{"compound": "a-SiO2 slab with 4.1 surface OH per nm²", "system": "reaction O-[C10H23Si]* + MoO2Cl2 → O-MoOCl2(O[C10H23Si])* at a full inhibitor layer of (dimethylamino)dimethyl(octyl)silane (bound by SiMe2(nOct)(NMe2) + H* → SiC10H23* + C2H7N; 2.8 per nm²), less one molecule per cell,, supercell area 1.45 nm², p_gas = 10 Pa", "method": "transition-state theory on optB88-vdW//r2SCAN+rVV10", "remark": "not checked against measurements; one patch of a glass that a learned potential made; the product can fall back, so it assumes a further step that takes 1 s; the reference layer relaxed to a lower form; the slab has a lower form; with estimated vibrations", "log₁₀ of the net reaction rate per surface site (s⁻¹) at 250 °C, side reactions ignored": -10.9, "log₁₀ of the net reaction rate per surface site (s⁻¹) at 400 °C, side reactions ignored": -11.0, "log₁₀ of the net reaction rate per surface site (s⁻¹) at 550 °C, side reactions ignored": -11.7}
{"compound": "wurtzite-structure (B4) CoO(0001) with 5.7 bridging OH per nm², standing in for the native oxide of cobalt", "system": "reaction Ru(tmm)(CO)3 → C7H5O3Ru* + H* (by C-H scission, and then H2O leaves to the gas; Ru(tmm)(CO)3 = tricarbonyl(trimethylenemethane)ruthenium) at a full inhibitor layer of 3-hexyne (bound by hexyne + H* → C6H11*; 2.8 per nm²), supercell area 1.40 nm², p_gas = 10 Pa", "method": "transition-state theory on r2SCAN+rVV10", "remark": "not checked against measurements; an unconfirmed saddle; with estimated vibrations", "log₁₀ of the net reaction rate per surface site (s⁻¹) at 150 °C, side reactions ignored": -37.6, "log₁₀ of the net reaction rate per surface site (s⁻¹) at 250 °C, side reactions ignored": -29.8, "log₁₀ of the net reaction rate per surface site (s⁻¹) at 350 °C, side reactions ignored": -24.5}
{"compound": "a-Al2O3 slab with 7.2 surface OH per nm²", "system": "reaction O-H* + MoF6 → O-MoF5* + HF at a full inhibitor layer of bis(dimethylamino)dimethylsilane (bound by SiMe2(NMe2)2 + H* → SiC4H12N* + C2H7N; 1.8 per nm²), supercell area 1.11 nm², p_gas = 10 Pa", "method": "transition-state theory on optB88-vdW//r2SCAN+rVV10", "remark": "not checked against measurements; from a constrained structure, not a true saddle; one patch of a glass that a learned potential made; the slab has a lower form; the top may be a constrained point on the way into the layer; with estimated vibrations", "log₁₀ of the net reaction rate per surface site (s⁻¹) at 250 °C, side reactions ignored": 0.2}
{"compound": "bare TiN(100)", "system": "reaction Y(MeCp)3 → C18H20Y* + H* (by C-H scission, on the surface's metal atoms; Y(MeCp)3 = tris(methylcyclopentadienyl)yttrium) at a full inhibitor layer of aniline (bound by aniline → C6H6N* + ½ H2; 4.5 per nm²), less one molecule per cell,, 1.78 nm² cell, gas at 10 Pa", "method": "transition-state theory on r2SCAN+rVV10", "remark": "not checked against measurements; a higher saddle may lie on the way; assumes that the H is carried off; no saddle was found; other bonds change too; the products lie above the transition state; with estimated vibrations", "log₁₀ of the net reaction rate per surface site (s⁻¹) at 150 °C, side reactions ignored": -9.9, "log₁₀ of the net reaction rate per surface site (s⁻¹) at 250 °C, side reactions ignored": -8.3, "log₁₀ of the net reaction rate per surface site (s⁻¹) at 350 °C, side reactions ignored": -7.1}
{"compound": "Cu(100) + ½ ML Cl (4-fold hollow, c(2×2))", "system": "reaction MoO2Cl2 → MoOCl2* + O*, supercell area 1.01 nm², p_gas = 10 Pa", "method": "transition-state theory on optB88-vdW//r2SCAN+rVV10", "remark": "r2SCAN+rVV10 missed its lab check on sticking probabilities; the product can fall back, so it assumes a further step that takes 1 s; with estimated vibrations", "log₁₀ of the net reaction rate per surface site (s⁻¹) at 150 °C, side reactions ignored": -32.0, "log₁₀ of the net reaction rate per surface site (s⁻¹) at 250 °C, side reactions ignored": -28.2, "log₁₀ of the net reaction rate per surface site (s⁻¹) at 350 °C, side reactions ignored": -25.7, "log₁₀ of the net reaction rate per surface site (s⁻¹) at 450 °C, side reactions ignored": -23.8}
{"compound": "clean Ru(0001)", "system": "reaction Hf(NMe2)4 → C8H23HfN4* + H* (by C-H scission; Hf(NMe2)4 = tetrakis(dimethylamido)hafnium) at a full inhibitor layer of 1,3-diisopropylimidazol-2-ylidene (bound by IiPr → C9H15N2* + ½ H2; 1.9 per nm²), less one molecule per cell,, supercell area 1.57 nm², p_gas = 10 Pa", "method": "transition-state theory on r2SCAN+rVV10", "remark": "not checked against measurements; assumes that the H is carried off; from a constrained structure, not a true saddle; the top may be a constrained point on the way into the layer; with estimated vibrations", "log₁₀ of the net reaction rate per surface site (s⁻¹) at 150 °C, side reactions ignored": 4.1, "log₁₀ of the net reaction rate per surface site (s⁻¹) at 250 °C, side reactions ignored": 3.2, "log₁₀ of the net reaction rate per surface site (s⁻¹) at 350 °C, side reactions ignored": 1.8}
{"compound": "clean W(110)", "system": "reaction [C4H9S]* + Ru(tmm)(CO)3 → [C4H9S]Ru(tmm)(CO)2* + CO (Ru(tmm)(CO)3 = tricarbonyl(trimethylenemethane)ruthenium) at a full inhibitor layer of butanethiol (bound by BuSH → C4H9S* + ½ H2; 6.1 per nm²), less one molecule per cell,, supercell area 1.48 nm², p_gas = 10 Pa", "method": "transition-state theory on rev-vdW-DF2//r2SCAN+rVV10", "remark": "not checked against measurements; from a constrained structure, not a true saddle; the reference layer relaxed to a lower form; the separated products may be too high; the top may be a constrained point on the way into the layer; with estimated vibrations", "log₁₀ of the net reaction rate per surface site (s⁻¹) at 150 °C, side reactions ignored": -26.9, "log₁₀ of the net reaction rate per surface site (s⁻¹) at 250 °C, side reactions ignored": -22.1, "log₁₀ of the net reaction rate per surface site (s⁻¹) at 350 °C, side reactions ignored": -18.8}
{"compound": "clean Mo(110)", "system": "reaction MoCl5 → MoCl4* + Cl* at a full inhibitor layer of benzenethiol (bound by PhSH → C6H5S* + ½ H2; 2.0 per nm²), less one molecule per cell,, supercell area 1.54 nm², p_gas = 10 Pa", "method": "transition-state theory on optB88-vdW//r2SCAN+rVV10", "remark": "not checked against measurements; its electronic state is in doubt; the product can fall back, so it assumes a further step that takes 1 s; with estimated vibrations", "log₁₀ of the net reaction rate per surface site (s⁻¹) at 250 °C, side reactions ignored": 1.0, "log₁₀ of the net reaction rate per surface site (s⁻¹) at 400 °C, side reactions ignored": 0.8, "log₁₀ of the net reaction rate per surface site (s⁻¹) at 550 °C, side reactions ignored": 0.7}
{"compound": "amorphous HfO2 with 6.7 OH per nm²", "system": "reaction Hf(NMe2)4 → HfC8H24N4(H)* (in which the surface's O-H bond parts, with what it took from the surface in brackets; Hf(NMe2)4 = tetrakis(dimethylamido)hafnium) at a full inhibitor layer of octylphosphonic acid (bound by OctPO3H2 + OH* → PC8H17O3* + H* + H2O; 5.0 per nm²), less one molecule per cell,, 1.19 nm² cell, gas at 10 Pa", "method": "transition-state theory on HSE06-D3(BJ)//r2SCAN+rVV10", "remark": "not checked against measurements; from a constrained structure, not a true saddle; one patch of a glass that a learned potential made; the final products' energy is unknown; the reference layer relaxed to a lower form; with estimated vibrations", "log₁₀ of the net reaction rate per surface site (s⁻¹) at 150 °C, side reactions ignored": -44.2, "log₁₀ of the net reaction rate per surface site (s⁻¹) at 250 °C, side reactions ignored": -36.8, "log₁₀ of the net reaction rate per surface site (s⁻¹) at 350 °C, side reactions ignored": -31.7}
{"compound": "H-capped silicon (100)-(2×1) surface, one H on each atom of the dimers", "system": "reaction Si-H* + Hf(OiPr)4 → Si-OiPr* + HfH(OiPr)3 (Hf(OiPr)4 = tetraisopropoxohafnium), supercell area 2.36 nm², p_gas = 10 Pa", "method": "transition-state theory on r2SCAN+rVV10", "remark": "this method missed its lab check on sticking probabilities", "log₁₀ of the net reaction rate per surface site (s⁻¹) at 150 °C, side reactions ignored": -6.6, "log₁₀ of the net reaction rate per surface site (s⁻¹) at 250 °C, side reactions ignored": -6.0, "log₁₀ of the net reaction rate per surface site (s⁻¹) at 350 °C, side reactions ignored": -5.7, "log₁₀ of the net reaction rate per surface site (s⁻¹) at 450 °C, side reactions ignored": -5.4}
{"compound": "clean Co(0001)", "system": "reaction RuCpEt(CO)2 → Ru(C5H5)Et(CO)* + CO* (RuCpEt(CO)2 = dicarbonyl(cyclopentadienyl)(ethyl)ruthenium), supercell area 0.84 nm², p_gas = 10 Pa", "method": "transition-state theory on optB88-vdW//r2SCAN+rVV10", "remark": "r2SCAN+rVV10 missed its lab check on sticking probabilities", "log₁₀ of the net reaction rate per surface site (s⁻¹) at 150 °C, side reactions ignored": 4.2, "log₁₀ of the net reaction rate per surface site (s⁻¹) at 250 °C, side reactions ignored": 4.2, "log₁₀ of the net reaction rate per surface site (s⁻¹) at 350 °C, side reactions ignored": 4.1, "log₁₀ of the net reaction rate per surface site (s⁻¹) at 450 °C, side reactions ignored": 3.2}
{"compound": "bare NiSi(010), in the setting Pnma, whose b is the shortest axis", "system": "reaction Ru(EtCp)2 → Ru(EtCp)* + EtCp* (Ru(EtCp)2 = bis(ethylcyclopentadienyl)ruthenium), 1.13 nm² cell, gas at 10 Pa", "method": "transition-state theory on rev-vdW-DF2//r2SCAN+rVV10", "remark": "this method missed its lab check on sticking probabilities; a higher saddle may lie on the way; crowded by its periodic images; the adsorbed molecule has a nearly broken bond; the slab has a lower form", "log₁₀ of the net reaction rate per surface site (s⁻¹) at 150 °C, side reactions ignored": 4.2, "log₁₀ of the net reaction rate per surface site (s⁻¹) at 250 °C, side reactions ignored": 4.1, "log₁₀ of the net reaction rate per surface site (s⁻¹) at 350 °C, side reactions ignored": 4.1, "log₁₀ of the net reaction rate per surface site (s⁻¹) at 450 °C, side reactions ignored": 4.1}
{"compound": "amorphous Si3N4 with 4.3 NH2 and 4.3 NH per nm²", "system": "reaction [C4H10O3Si]H* + MoCl5 → [C4H10O3Si]MoCl4* + HCl at a full inhibitor layer of butyltrihydroxysilane (bound by Si(nBu)(OH)3 + NH2* → SiC4H11O3* + NH3; 3.4 per nm²), 1.16 nm² cell, gas at 10 Pa", "method": "transition-state theory on optB88-vdW//r2SCAN+rVV10", "remark": "not checked against measurements; from a constrained structure, not a true saddle; its edge-sharing tetrahedra may be unusually reactive; its electronic state is in doubt; one patch of a glass that a learned potential made; the slab has a lower form; with estimated vibrations", "log₁₀ of the net reaction rate per surface site (s⁻¹) at 250 °C, side reactions ignored": -3.7, "log₁₀ of the net reaction rate per surface site (s⁻¹) at 400 °C, side reactions ignored": -3.3, "log₁₀ of the net reaction rate per surface site (s⁻¹) at 550 °C, side reactions ignored": -3.1}
{"compound": "monoclinic ZrO2(-111), hydroxylated (4.5 bridging OH per nm²)", "system": "reaction Ru(acac)2(CO)2 → RuC12H14O6* (in which its C bonds to the surface's O; Ru(acac)2(CO)2 = bis(acetylacetonato)dicarbonylruthenium), supercell area 1.33 nm², p_gas = 10 Pa", "method": "transition-state theory on ωB97M-V//r2SCAN+rVV10", "remark": "r2SCAN+rVV10 missed its lab check on sticking probabilities; crowded by its periodic images; includes a rearrangement of the surface; the adsorbed molecule has a nearly broken bond; the saddle may be that of another motion; with estimated vibrations", "log₁₀ of the net reaction rate per surface site (s⁻¹) at 150 °C, side reactions ignored": -18.8, "log₁₀ of the net reaction rate per surface site (s⁻¹) at 250 °C, side reactions ignored": -12.6, "log₁₀ of the net reaction rate per surface site (s⁻¹) at 350 °C, side reactions ignored": -8.5, "log₁₀ of the net reaction rate per surface site (s⁻¹) at 450 °C, side reactions ignored": -7.5}